r2SCAN+rVV10 run on BPSG (Si28B6P4O75 model, Si:B:P = 14:3:2), reaction B-O + HBr → B-Br + H-O of one molecule with one B-O bond, reactant complex at one typical site, bond length 1.36 Å, attacked B bound to 3 O, leaving O bound to 1 B and 1 Si with a bond angle of 137° (remark: the glass is a bond-switching model) finished: d(B–O) between the attacked and leaving atoms = 1.35 Å, B···Br separation of the attacked centre and the guest molecule's Br = 3.65 Å, distance between the Br of the molecule and the transferred H = 1.45 Å, distance of the transferred hydrogen atom from the leaving oxygen atom = 3.51 Å